Task: estimate the r2SCANh result for ZnMo<sub>3</sub>Te<sub>2</sub>Se<sub>2</sub> in P1.
Answer: formation energy -0.47 eV per atom

Task: estimate the optB86b-vdW result for LaBiTe<sub>3</sub> in R3m.
Answer: formation energy -0.83 eV per atom

Q: What does DFT (r2SCAN) give for OsGaP in Aea2?
A: The formation energy is -0.16 eV per atom.

Task: estimate the r2SCAN+rVV10 result for Sr(NH3)2Te in C2/c.
Answer: formation energy -0.67 eV per atom

Q: What does r2SCAN+rVV10 give for Ge<sub>2</sub>Te<sub>3</sub> in P-31m?
A: The formation energy is -0.04 eV per atom.

Task: estimate the DFT (r2SCAN) result for CsSc<sub>2</sub>SbO<sub>6</sub> in R-3.
Answer: formation energy -2.75 eV per atom

Q: What does DFT (r2SCAN) give for Ti<sub>3</sub>C<sub>2</sub>H in P-3m1?
A: The formation energy is -0.84 eV per atom.

Q: What does DFT (r2SCAN) give for alumina in Cm?
A: The formation energy is -3.26 eV per atom.
Measurements on Al2O3 (phase not stated) find a formation enthalpy of -1676 kJ/mol (298.15 K).

Q: What does r2SCAN+U give for trirutile-type nickel antimonate?
A: The formation energy is -1.62 eV per atom.

Q: What does r2SCAN+rVV10 give for MgAl<sub>2</sub>As<sub>2</sub>Se in Pmn2<sub>1</sub>?
A: The formation energy is -0.87 eV per atom.

Task: estimate the HSE06+D3 result for NaLiTe in P4/nmm.
Answer: formation energy -1.11 eV per atom

Task: estimate the DFT (r2SCAN) result for AlRhO<sub>3</sub> in C2/m.
Answer: formation energy -2.03 eV per atom

Task: estimate the DFT (r2SCAN) result for Ag<sub>2</sub>Au<sub>3</sub>In in R32.
Answer: formation energy -0.10 eV per atom

Q: What does r2SCAN+rVV10 give for Ag<sub>2</sub>SiTe<sub>2</sub>Se in Cmc2<sub>1</sub>?
A: The formation energy is -0.12 eV per atom.

Task: estimate the DFT (r2SCAN) result for CaPt2AuB in I4mm.
Answer: formation energy -0.70 eV per atom

Task: estimate the r2SCAN+rVV10 result for CaGa2As2 in R-3m.
Answer: formation energy -0.77 eV per atom

Task: estimate the r2SCAN+U result for VCrRbO3F3 in #143.
Answer: formation energy -2.71 eV per atom

Q: What does DFT (r2SCAN) give for vanadium disilicide in Fddd?
A: The formation energy is -0.44 eV per atom.
When VSi2 (P6222) is measured, the formation enthalpy is -30 kcal/mol (298 K).

Task: estimate the DFT (r2SCAN) result for ZrAg<sub>2</sub> in P6/mmm.
Answer: formation energy -0.06 eV per atom

Q: What does r2SCAN+rVV10 give for SrY<sub>3</sub>Te<sub>4</sub> in R3m?
A: The formation energy is -1.64 eV per atom.

Q: What does r2SCAN+U give for Mn<sub>2</sub>HF<sub>3</sub> in P-3m1?
A: The formation energy is -2.16 eV per atom.

Q: What does r2SCAN+U give for PbCuGe2O6 in Pbca?
A: The formation energy is -1.56 eV per atom.

Task: estimate the r2SCAN+rVV10 result for Bi in Im-3m.
Answer: formation energy 0.19 eV per atom

Task: estimate the hybrid DFT (HSE06) result for La<sub>2</sub>BiTh<sub>2</sub>O<sub>3</sub>NTe in Pmm2.
Answer: formation energy -2.70 eV per atom

Task: estimate the hybrid DFT (HSE06) result for GaTiTaO<sub>6</sub> in P4<sub>2</sub>nm.
Answer: formation energy -2.73 eV per atom

Q: What does DFT (r2SCAN) give for Pr<sub>2</sub>BC<sub>2</sub> in C2/m?
A: The formation energy is -0.42 eV per atom.

Q: What does HSEsol give for Li2CaSnGeTe4 in Cm?
A: The formation energy is -0.83 eV per atom.

Q: What does r2SCAN+U give for Ca<sub>2</sub>CoVO<sub>6</sub> in P2<sub>1</sub>/c?
A: The formation energy is -2.52 eV per atom.

Task: estimate the DFT (r2SCAN) result for Cu<sub>3</sub>Zn<sub>2</sub>AsO<sub>6</sub> in R-3c.
Answer: formation energy -1.15 eV per atom

Q: What does r2SCAN+rVV10 give for Cs4BeBiAs in P21/m?
A: The formation energy is -0.51 eV per atom.

Q: What does vdW-DF-cx give for CaYTe<sub>2</sub> in P-3m1?
A: The formation energy is -1.54 eV per atom.

Task: estimate the DFT (r2SCAN) result for LiTi<sub>8</sub>C<sub>7</sub>O<sub>2</sub> in P-3m1.
Answer: formation energy -1.41 eV per atom